- CGeSi4 (Cm, monoclinic): HSE12s atomic volume 17.0 Å3/atom